With rev-vdW-DF2//r²SCAN+rVV10, we obtain for tricarbonyl(trimethylenemethane)ruthenium adsorbed on a full inhibitor layer of butanethiol (bound by BuSH → C4H9S* + ½ H2; 6.1 per nm²), less one molecule per cell, on bare W(110) slab (1.48 nm² of surface per supercell) (remark: not checked against measurements; the reference layer relaxed to a lower form) a ΔE_ads for the molecularly adsorbed state (negative = stable) of -0.47 eV. With optB88-vdW//r²SCAN+rVV10, we obtain for tricarbonyl(trimethylenemethane)ruthenium adsorbed on a full inhibitor layer of (dimethylamino)trimethylsilane (bound by SiMe3(NMe2) → SiC5H14N* + ½ H2; 1.9 per nm²), less one molecule per cell, on bare Cu(110) (1.08 nm² cell) (remark: not checked against measurements) a ΔE_ads for the molecularly adsorbed state (negative = stable) of -1.46 eV. Calculations on tricarbonyl(trimethylenemethane)ruthenium adsorbed on a full inhibitor layer of (dimethylamino)trimethylsilane (bound by SiMe3(NMe2) → SiC3H9* + C2H6N*; 0.8 per nm²) on bare noncrystalline HfO2 (1.19 nm² of surface per supercell) with ωB97M-V//r²SCAN+rVV10 (remark: not checked against measurements; one patch of a glass that a learned potential made) yield a ΔE_ads for the molecularly adsorbed state (negative = stable) of -1.04 eV. Calculations on bis(acetylacetonato)dioxomolybdenum adsorbed on a full inhibitor layer of aniline (bound by aniline → C6H6N* + ½ H2; 4.5 per nm²), less one molecule per cell, on bare (100) face of TiN (1.78 nm² of surface per supercell) with r²SCAN+rVV10 (remark: not checked against measurements; it binds more strongly between the inhibitors; its electronic state is in doubt) yield a ΔE_ads for the molecularly adsorbed state (negative = stable) of -0.91 eV. Calculations on (1-ethyl-1,4-cyclohexadiene)(ethylbenzene)ruthenium adsorbed on (101) face of α-cristobalite (SiO2) bearing 4.9 silicon–hydrogen bonds per square nanometer (1.63 nm² of surface per supercell) with rev-vdW-DF2//r²SCAN+rVV10 (remark: not checked against measurements) yield a ΔE_ads for the molecularly adsorbed state (negative = stable) of -0.60 eV. Calculations on MoOCl4 adsorbed on hexagonal La2O3(0001) surface with a hydroxyl density of 10.0 OH/nm² (1.20 nm² of surface per supercell) with optB88-vdW//r²SCAN+rVV10 (remark: not checked against measurements; includes a surface proton's move; the adsorbed molecule has a nearly broken bond; the slab has a lower form; the surface has many forms, and lower ones may exist) yield a ΔE_ads for the molecularly adsorbed state (negative = stable) of -3.18 eV. With optB88-vdW//r²SCAN+rVV10, we obtain for MoOCl4 adsorbed on Mo(110), with half a layer of O in threefold hollows (2×1) (1.12 nm² cell) (remark: not checked against measurements; a lower, reacted state exists; a structure isn't fully relaxed; includes a rearrangement of the surface) a ΔE_ads for the molecularly adsorbed state (negative = stable) of -2.26 eV. Calculations on WOCl4 adsorbed on a full inhibitor layer of (dimethylamino)trimethylsilane (bound by SiMe3(NMe2) + H* → SiC3H9* + C2H7N; 2.7 per nm²), less one molecule per cell, on amorphous Al2O3 with 7.2 OH per nm² (1.11 nm² cell) with ωB97M-V//r²SCAN+rVV10 (remark: not checked against measurements; one patch of a glass that a learned potential made; the adsorbed precursor has a lower state, perhaps behind a barrier; the slab has a lower form) yield a ΔE_ads for the molecularly adsorbed state (negative = stable) of -1.44 eV. With rev-vdW-DF2//r²SCAN+rVV10, we obtain for bis(cyclopentadienyl)nickel adsorbed on a full inhibitor layer of (dimethylamino)trimethylsilane (bound by SiMe3(NMe2) → SiC5H14N* + ½ H2; 1.9 per nm²), less one molecule per cell, on bare Ru(0001) slab (1.57 nm² of surface per supercell) (remark: not checked against measurements) a ΔE_ads for the molecularly adsorbed state (negative = stable) of -3.53 eV.